When the stacking fault in the (110) plane of moly disilicide (MoSi₂) (I4/mmm, no. 139) (fault vector 1/4[11̄1], 2% in-plane biaxial compressive strain) is calculated with r²SCAN (remark: rough), the excess volume per unit fault area, ΔV/A is -0.05 Å.
We ran HSE06 on a gallium–nitrogen divacancy in wurtzite gallium mononitride (total spin moment of 1 μB in the -1 charge state and 0 μB in the -2 charge state) (remark: the carrier changes its orbital on the way; from an extrapolated curve; such barriers missed their lab check, and real ones can be far lower) and found that its classical hole-capture energy barrier from the crossing of the configuration-coordinate curves, initial charge -2 is 0.81 eV.
When the isolated neutral S–Ga diatomic system (head-on impact, CM-frame energies, lowest electronic state obtained) is calculated with scalar-relativistic r2SCAN (remark: not checked against measurements), the r_min(E = 1 eV) is 1.577 Å, the r_min(E = 3 eV) is 1.518 Å, the r_min(E = 10 eV) is 1.384 Å, the r_min(E = 30 eV) is 1.188 Å, the r_min(E = 100 eV) is 0.921 Å and the r_min(E = 300 eV) is 0.701 Å.
When one H2O molecule in HfAl₂O₅ (amorphous) (single-cell bottleneck, center-to-nearest-atom distance 1.73 Å in the pristine glass, closest approach 1.30 Å between H and O, evaluated at the transition state) is calculated with r2SCAN+rVV10 (remark: a learned potential made the glass; for the intact gas, which may also react with the glass), the highest harmonic normal-mode frequency of the gas species with the glass network fixed is 3740 cm-1, the rigid-host harmonic frequency ω of guest mode 2 (in descending order of frequency) is 2200 cm-1, the 3rd highest guest harmonic frequency in the frozen-host approximation is 1590 cm-1, the 4th highest guest harmonic frequency in the frozen-host approximation is 1190 cm-1, the 5th highest guest harmonic frequency in the frozen-host approximation is 920 cm-1 and the 6th highest guest harmonic frequency in the frozen-host approximation is 810 cm-1.
We ran RPBE on the (101)[010] symmetric tilt boundary of a θ-CuAl₂ bicrystal with oxygen in interstitial boundary sites (segregant areal density 1.08 nm^-2) (remark: not checked against measurements; a lower structure of the clean boundary exists) and found that its segregation energy at the most favourable site relative to the corresponding bulk CuAl₂ site, negative if bound is -0.51 eV.
When aqueous [Sr(SO4)(H2O)7] (capped square antiprismatic, singlet, ligand bound by 2 sulfuryl O; ligand, in any protonation state: sulfate) is calculated with ωB97M-V/SMD//B3LYP-D4 with 12 explicit outer waters, the sum of IAO charges on the outer-shell water molecules is -0.13 e.
We ran transition-state theory on r2SCAN+rVV10 on the reaction Mo(PhEt)2 → C16H19Mo* + H* (by C-H scission; Mo(PhEt)2 = bis(ethylbenzene)molybdenum) at a full inhibitor layer of butanethiol (bound by BuSH → C4H9S* + ½ H2; 5.9 per nm²), less one molecule per cell, on bare Mo(110) (1.54 nm² cell, gas at 10 Pa) (remark: not checked against measurements; an unconfirmed saddle; with estimated vibrations) and found that its activation energy of the reaction from the adsorbed state, from the local Arrhenius slope at 250 °C is 1.49 eV, its log₁₀ of the Arrhenius prefactor for the surface reaction starting from the adsorbed state, in s⁻¹, at 250 °C is 12.5, its log10 of the rate constant from the adsorbed state in s⁻¹ at 250 °C is -1.9 and its log10 of the reverse rate constant in s⁻¹ at 250 °C is 5.8.
We ran HISS on a defect pair of hydrogen in an interstitial position and hydrogen in an interstitial position in monoclinic hafnium(IV) oxide (P2₁/c, no. 14) (total spin moment of 1 μB in the -1 charge state and 0 μB in the -2 charge state, with a metastable structure in the -2 charge state) (remark: one charge is never the lowest (negative U); the pair isn't bound at some charges; this method missed its lab check) and found that its double acceptor level (-1/-2) above E_v is 4.44 eV and its double acceptor level (-1/-2) below E_c is 2.14 eV.
We ran B2GP-PLYP-D3(BJ)//ωB97X-D3(BJ) on the gas-phase dissociative electron attachment e⁻ + Al(NEtMe)3 → Al(NEtMe)2⁻ + NEtMe (remark: not checked against measurements) and found that its thermochemical onset at 0 K is 2.83 eV.
We ran HSE06 at r2SCAN's lattice on a defect pair of hydrogen in an interstitial position and an oxygen interstitial in bixbyite diindium trioxide (Ia3̄, no. 206) (charge state +1, C1 symmetry) and found that its d_min(H–O) at the defect (80-atom host supercell, 1 k-point) is 1.013 Å, its H···O separation between the defect's hydrogen atom and the nearest acceptor it points towards in the 80-site cell with a single k-point is 1.475 Å and its d(O–H) (2nd shortest bond at the defect, 80-site cell, 1 k-point) is 1.475 Å.
We ran HSE06-D3(BJ)//r2SCAN+rVV10 on the reaction O-H* + Hf(OtBu)4 → O-Hf(OtBu)3* + tBuOH (Hf(OtBu)4 = tetrakis(tert-butoxo)hafnium) at a full inhibitor layer of acetic acid (bound by AcOH + OH* → C2H3O2* + H2O; 3.4 per nm²) on amorphous SiO₂ with 4.1 OH/nm² (lateral cell area: 1.45 nm²) (remark: not checked against measurements; an unconfirmed saddle; one patch of a glass that a learned potential made; the slab has a lower form) and found that its transition-state level, with the zero of energy at the separated reactants is -0.20 eV and its activation barrier from the adsorbed state is 0.98 eV.
We ran RPBE at r2SCAN's lattice on a defect pair of substitutional gold and substitutional nitrogen in diamond cubic elemental silicon (charge -1, Cs symmetry, local vibrational mode: the 2nd highest of 2) and found that its vibrational wavenumber in the harmonic approximation using a cell with 64 sites and a single k point is 623 cm-1.
We ran ωB97M-V/SMD//B3LYP-D4 on the first transition state in the aqueous cleavage of the Si-Si bond of Si(SiH3)(OH)2-SiH3 (a cluster model of silicon) by HF2⁻ with NH4⁺ (3 further explicit waters, etchant at 1 mol/L, its parts already together, associative path; at this point: Si-F forms) and found that its WBI of the Si–Si bond to the leaving group is 0.93, its IAO net charge q(Si) of the central atom is 1.07 e, its IAO partial charge of the leaving silicon atom is 0.33 e and its Wiberg bond index (WBI) for the incipient Si–F bond is 0.08.
We ran scalar-relativistic r2SCAN on a neutral In atom interacting with a second neutral In atom in vacuum (lowest electronic state identified) and found that its energy of the next electron configuration found above the lowest at 2 Å separation is 0.91 eV, its energy of the next electron configuration found above the lowest at 2.2 Å separation is 0.86 eV, its energy of the next electron configuration found above the lowest at 2.4 Å separation is 0.57 eV and its energy of the next electron configuration found above the lowest at 2.6 Å separation is 0.22 eV.
We ran LAK + Boltzmann transport with a constant mean free path on Heusler AlNi₂V (r2SCAN-optimized geometry) (remark: not checked against measurements; the lattice has imaginary phonons at 295 K in one or more functionals) and found that its orbital contribution to the transverse MR ratio (3-axis avg., B·λ = 100 T·nm) is 0.53 %, its orbital contribution to the transverse MR ratio (3-axis avg., B·λ = 1000 T·nm) is 31 %, its relative resistivity change from orbital motion in a longitudinal magnetic field, averaged over three axes at Bℓ = 100 T nm is 0.22 % and its relative resistivity change from orbital motion in a longitudinal magnetic field, averaged over three axes at Bℓ = 1000 T nm is 4.4 %.
When SrTiO₃ (perovskite, 4 f.u. cell, 3 Ba in place of Sr) (lowest arrangement found, (110) film at 0% biaxial strain, space group Pm, pseudocubic axes a ≤ b) is calculated with PBEsol (remark: not checked against measurements; for one orientation of the dopants; the cell is polar, so this may be a frozen ferroelectric's response; omits the quantum motion that keeps real SrTiO3 non-polar; includes local shifts around the defects), the ionic polarization P_ion (nominal charges) is 21.2 μC/cm².
We ran HSE06 (partly with r2SCAN force constants) + T-matrix and Boltzmann transport on Cd on Si's site in 3C-SiC (F-43m) (charge -2, no free-carrier scattering, 1e20 defects/cm³) (remark: the same calculation in r2SCAN missed its lab check on dopants that give free carriers; the defect's scattering is probably a little low; from a small supercell, whose images affect the defect strongly) and found that its average phonon-defect scattering rate at 2 THz due to force-constant changes only is 0.060 ns⁻¹, its average phonon-defect scattering rate at 3 THz due to force-constant changes only is 0.31 ns⁻¹, its average phonon-defect scattering rate at 4 THz due to force-constant changes only is 1.3 ns⁻¹, its average phonon-defect scattering rate at 6 THz due to force-constant changes only is 24 ns⁻¹, its average phonon-defect scattering rate at 8 THz due to force-constant changes only is 140 ns⁻¹ and its average phonon-defect scattering rate at 12 THz due to force-constant changes only is 72 ns⁻¹.
When nonpolar layered hexagonal Al₀.₇₅Sc₀.₂₅N in which the layers are held flat, zinc substitutes for 12.5% of the cations and 4.17% of the nitrogen sites are left empty to compensate (fully relaxed, single Al₃₀Sc₁₂Zn₆N₄₆ SQS) is calculated with r²SCAN (remark: not checked against measurements), the lattice parameter a is 3.426 Å and the unit-cell parameter c is 4.297 Å.
We ran HSE06 on r2SCAN geometries on an O vacancy (charge +1; the missing O was bonded to 4 In; nearest metals In at 1.9 Å, In at 2.1 Å, In at 2.3 Å, In at 2.8 Å and Zn at 3.8 Å) in amorphous In-Ga-Zn-O (In:Ga:Zn = 3:1:1) (remark: not checked against measurements; a learned potential made the glass; the structure isn't a minimum in HSE06; this form is never the stable one in HSE06) and found that its rms EPR linewidth ΔB_rms (whole pattern, In, Ga and H hyperfine structure) is 239.5 mT, its standard deviation of the full EPR spectrum due to In, Ga and H hyperfine splittings excluding the largest-contributing nucleus is 98.7 mT and its spin PR (fraction of the ~170-atom supercell) is 0.054.
When an isolated pair of neutral Au and Tl atoms (lowest electronic state found, head-on collision, by centre-of-mass energy) is calculated with scalar-relativistic LDA (remark: not checked against measurements; lacks spin-orbit coupling, which matters here), the r_min(E = 1 eV) is 1.988 Å, the r_min(E = 3 eV) is 1.921 Å, the r_min(E = 10 eV) is 1.775 Å, the r_min(E = 30 eV) is 1.577 Å and the r_min(E = 100 eV) is 1.310 Å.
When Na interstitial in a-MgAl₂O₄ (q = +1, mean over supercells) is calculated with r2SCAN+rVV10 on r2SCAN geometries (remark: not checked against measurements; a learned potential made the glass), the barrier for 10 Å migration out of its deepest site is 2.50 eV.
We ran r2SCAN-D4//ωB97X-D3(BJ) on the polar dissociation of an isolated MoBr(CO)₂ molecule to MoBr(CO)⁻ and CO⁺ by electron impact (remark: not checked against measurements; a ground state's spin is unsure) and found that its thermochemical onset at 0 K is 13.81 eV.
We ran ωB97M-V//ωB97X-D3(BJ) on gaseous Mo(CO)5(OH2) (name: aquapentacarbonylmolybdenum) (remark: not checked against measurements) and found that its electron affinity (vertical) is 0.70 eV, its EA_ad (anion is a loosely bound fragment complex) is 1.30 eV and its negative-ion vertical detachment energy (ion made up of loosely held fragments) is 2.38 eV.
We ran LC-ωPBE-D3(BJ)/SMD//B3LYP-D4 on the aqueous cleavage of the Si-N bond of SiF2-NH in the ring SiF2NH(SiH2NH)2 (a cluster model of silicon nitride) by HF with H3O⁺ (3 further explicit waters, etchant at 1 mol/L, its parts already together, associative path) (remark: this method missed its lab check; rough, as its top isn't a saddle; ωB97M-V's Si-N barriers are far below those from measured etch rates) and found that its Gibbs energy of activation at 25 °C taken as the largest increase from the reactants or any preceding minimum is 28.0 kJ mol⁻¹ and its log10 of the Eyring rate constant per bond (s⁻¹) at 25 °C and 1 M preassociated etchant is 7.9.